Calculated properties

Q: What does MACE-MPA-0 (machine-learned potential) give for MgCuHfO4 (Imma)?
A: The mean atomic volume is 11.8 Å3/atom.

Task: estimate the PBEsol+DMFT result for KScRu2O6 (Imm2).
Answer: largest local d moment surviving at long times in the paramagnet 1.204 Bohr magnetons and largest unscreened (instantaneous) d-shell local moment 1.877 Bohr magnetons

Task: estimate the DFT (LDA) result for a (100)-oriented surface of baryte (BaSO4) (thickness t = 8.8 Å) (remark: doubtful: it includes the strain energy of another functional's geometry).
Answer: surface energy per unit area 0.70 J m⁻²

Q: What does r2SCAN+SOC give for the neutral germanium self-interstitial (Ge_i) in Sn2Si6C7Ge (R3m) (48-atom supercell, referenced to the pure elements) (remark: doubtful: it includes the strain energy of another functional's geometry)?
A: The ΔE_f is 2.67 eV.